the dissociation of SiICH3* into SiCH3* and I* on the Si-terminated HfSi(210) surface (lattice parameters b < c < a) was studied in harmonic transition-state theory on optB88-vdW//rev-vdW-DF2 (remark: the same calculation in rev-vdW-DF2 missed its lab check on barriers), where its log10 of the forward rate constant in s⁻¹ (200 °C) equals 10.7, its log10 of the forward rate constant in s⁻¹ (300 °C) equals 11.0, its log10 of the forward rate constant in s⁻¹ (400 °C) equals 11.3 and its log10 of the backward rate constant in s⁻¹ (300 °C, per site at unit coverages) equals 11.9.
the reaction H2O* → OH* + H* on Rh(111) precovered with 1.3 hfac per nm² (1.57 nm² cell, hfac: hexafluoroacetylacetonate) was studied in harmonic transition-state theory on optB88-vdW//rev-vdW-DF2 (remark: the same calculation in rev-vdW-DF2 missed its lab check on clean surfaces' barriers), where its log10 of the forward rate constant in s⁻¹ (200 °C) equals 1.3, its log10 of the forward rate constant in s⁻¹ (300 °C) equals 3.4, its log10 of the forward rate constant in s⁻¹ (400 °C) equals 4.9 and its log10 of the backward rate constant in s⁻¹ (300 °C, per site at unit coverages) equals 6.3.
the surface reaction HCOOH_ads → HCOO_ads + H_ads on Ru(0001) with 5.9 × 10¹⁴ cm⁻² of preadsorbed Cl (1.02 nm² cell) was studied in harmonic transition-state theory on r2SCAN+rVV10//rev-vdW-DF2 (remark: the same calculation in rev-vdW-DF2 missed its lab check on clean surfaces' barriers), where its log10 of the forward rate constant in s⁻¹ (200 °C) equals 10.0, its log10 of the forward rate constant in s⁻¹ (300 °C) equals 10.5, its log10 of the forward rate constant in s⁻¹ (400 °C) equals 10.9 and its log10 of the backward rate constant in s⁻¹ (300 °C, per site at unit coverages) equals 3.5.
the fragmentation of surface-bound SiH3CH3 into CH3 and SiH3 adsorbates on Si-terminated CoSi2(111) after preadsorption of 9.9 × 10¹⁴ Cl atoms/cm² (1.12 nm² cell) was studied in harmonic transition-state theory on RPBE//rev-vdW-DF2 (remark: the surface itself rearranges; the layer has a lower arrangement that the search missed; may include a further rebuilding of the surface; no saddle, and the path may rise further; the reactant is unbound in this method, so this means little), where its log10 of the forward rate constant in s⁻¹ (200 °C) equals -21.0, its log10 of the forward rate constant in s⁻¹ (300 °C) equals -14.7 and its log10 of the forward rate constant in s⁻¹ (400 °C) equals -10.3.
the reaction MoH2Cp2* → MoH2(cyclo[CCHCHCHCH])(Cp)* + H* on Mo(321) precovered with 10.8 H per nm² (1.67 nm² cell) was studied in harmonic transition-state theory on rev-vdW-DF2 (remark: this method missed its lab check on clean surfaces' barriers; an adsorbate's ring lies on the surface, and has nearly left its metal; may be too fast, as any rise to the separated fragments isn't counted), where its log10 of the forward rate constant in s⁻¹ (200 °C) equals 10.4, its log10 of the forward rate constant in s⁻¹ (300 °C) equals 10.8 and its log10 of the forward rate constant in s⁻¹ (400 °C) equals 11.1.
the conversion of Ir(acac)(CO)2* to co-adsorbed Ir(CO)2* and acac* on Ir(211) covered beforehand with 7.7 NH per nm² (1.82 nm² cell, acac: acetylacetonate) was studied in harmonic transition-state theory on RPBE//rev-vdW-DF2 (remark: it may split as it lands; may be too fast, as any rise to the separated fragments isn't counted; the reactant is unbound in this method, so this means little), where its log10 of the forward rate constant in s⁻¹ (200 °C) equals 11.2, its log10 of the forward rate constant in s⁻¹ (300 °C) equals 11.5 and its log10 of the forward rate constant in s⁻¹ (400 °C) equals 11.7.
the elementary step Pt(cyclo[CCHCHCHCH])(ads) → Pt(ads) + cyclo[CCHCHCHCH](ads) on the Pt(111) surface was studied in harmonic transition-state theory on rev-vdW-DF2 (remark: this method missed its lab check on barriers; an adsorbate's ring lies on the surface, and has nearly left its metal; the saddle has no imaginary mode on a rigid slab), where its log10 of the forward rate constant in s⁻¹ (200 °C) equals 3.0, its log10 of the forward rate constant in s⁻¹ (300 °C) equals 4.8 and its log10 of the forward rate constant in s⁻¹ (400 °C) equals 6.0.
the reaction iPr-amd* → CH3CH(CH3)NCCH3* + CH3CH(CH3)N* on Al/Cu-terminated θ-CuAl2(101) (iPr-amd: N,N'-diisopropylacetamidinate) was studied in harmonic transition-state theory on RPBE//rev-vdW-DF2, where its log10 of the forward rate constant in s⁻¹ (200 °C) equals -0.8, its log10 of the forward rate constant in s⁻¹ (300 °C) equals 1.4, its log10 of the forward rate constant in s⁻¹ (400 °C) equals 2.9 and its log10 of the backward rate constant in s⁻¹ (300 °C, per site at unit coverages) equals -3.3.
Within harmonic transition-state theory on optB88-vdW//rev-vdW-DF2, the decomposition of SiH2N(CH3)2* into SiHN(CH3)2* and H* over the Mo/Si-terminated (110) facet of MoSi2 in its tetragonal phase (remark: the same calculation in rev-vdW-DF2 missed its lab check on barriers) is found to have a log10 of the forward rate constant in s⁻¹ (200 °C) of 9.9, a log10 of the forward rate constant in s⁻¹ (300 °C) of 10.6, a log10 of the forward rate constant in s⁻¹ (400 °C) of 11.2 and a log10 of the backward rate constant in s⁻¹ (300 °C, per site at unit coverages) of 10.3.
Within harmonic transition-state theory on RPBE//rev-vdW-DF2, splitting of chemisorbed CH3N(CH3)CH2CH into adsorbed CH3N(CH3)CHCH and a hydrogen adatom on Al-terminated NiAl(100) is found to have a log10 of the forward rate constant in s⁻¹ (200 °C) of 4.5, a log10 of the forward rate constant in s⁻¹ (300 °C) of 6.1, a log10 of the forward rate constant in s⁻¹ (400 °C) of 7.2 and a log10 of the backward rate constant in s⁻¹ (300 °C, per site at unit coverages) of 2.2.
SiH3Cl(ads) → SiH2Cl(ads) + H(ads) on iPr-dad-precovered (0.6 nm⁻²) Co/Si-terminated CoSi(100) (1.56 nm² cell, iPr-dad: 1,4-diisopropyl-1,4-diazabutadiene) was studied in harmonic transition-state theory on r2SCAN+rVV10//rev-vdW-DF2 (remark: the same calculation in rev-vdW-DF2 missed its lab check on clean surfaces' barriers; it may split as it lands; the slab's lower magnetic state isn't used), where its log10 of the forward rate constant in s⁻¹ (200 °C) equals 10.1, its log10 of the forward rate constant in s⁻¹ (300 °C) equals 10.7 and its log10 of the forward rate constant in s⁻¹ (400 °C) equals 11.1.
Within harmonic transition-state theory on r2SCAN+rVV10//rev-vdW-DF2, the reaction Ru(CH3C(O)CC(CH3)O)(acac)* → Ru(acac)* + CH3C(O)CC(CH3)O* on Al-terminated RuAl(100) (acac: acetylacetonate) (remark: the same calculation in rev-vdW-DF2 missed its lab check on barriers) is found to have a log10 of the forward rate constant in s⁻¹ (200 °C) of -0.9, a log10 of the forward rate constant in s⁻¹ (300 °C) of 1.7, a log10 of the forward rate constant in s⁻¹ (400 °C) of 3.5 and a log10 of the backward rate constant in s⁻¹ (300 °C, per site at unit coverages) of 6.7.